First-principles data

Ba5Al6 [P-6m2] was studied in HSE03, where its DOS within ~0.4 eV of EF equals 0.602 states/eV per atom.
Within PBEsol, a neutral mercury-on-magnesium antisite defect (site 2 of 2) in Mg2Cd3HgS6 [Cm, monoclinic] (36-site supercell, all Δμ = 0 relative to the elemental phases) is found to have a formation energy E_f of 2.47 eV.
The (001) surface of KAl2NbO6 [C2/c] (5.7 Å film) was studied in TASK, where its IP equals 6.13 eV.
Carbon at the nitrogen position in Ba6PdN [R-3, rhombohedral] (substituted fraction x = 1/4) was studied in PBEsol, where its DOS within ~0.4 eV of EF equals 1.066 states/eV per atom.
Ba5SrS6 [C2/m] was studied in PBEsol, where its calculated Eg equals 2.06 eV.
Within PBEsol+DMFT, the (0001) Co3Pd surface [P63/mmc, hexagonal] (8.2 Å slab) is found to have a highest long-lived on-site d-electron moment in the paramagnetic (PM) phase of 1.593 μB, a maximum instantaneous local moment of a d shell of 1.879 μB and a quasiparticle mass renormalisation of 4.330.
Within r²SCAN+D3(BJ), the (110) surface of Ti2ZnGe3 [Amm2] (7.7 Å film) is found to have a γ_surf of 1.62 J/m^2.
Within BEEF-vdW, a sheet of HfTaS3Se (remark: doubtful) is found to have a work function Φ of 5.37 eV.
Within LDA, Lu substituting for Sc in AlB2-type ScB2 [P6/mmm] (1 in 18) is found to have a DOS within ~0.4 eV of EF of 0.307 states/eV per atom.
CsKAcBiTe4 [P2/m, monoclinic] was studied in r2SCAN, where its K0 equals 25 GPa.
Within r2SCAN, the (100) surface of HfTiCu3 [P4/nmm] (9.5 Å film) is found to have a work function Φ of 3.87 eV.
Within PBEsol, a neutral missing silicon atom (site 9 of 13) in GeSi13 [R3m, rhombohedral] (42 atoms per supercell) (remark: doubtful: a label or description may not fit the structure that was computed) is found to have an average outward movement of the atoms coordinating the defect site of -0.566 angstrom and a largest displacement magnitude among host-lattice atoms of 1.933 angstrom.